rVV10 predicts that ErSeI (Pmmn, No. 59) (remark: not the ground state; doubtful: the run may have ended in a false, metastable or unconverged electronic or spin state) has a formation enthalpy of -1.75 eV atom⁻¹.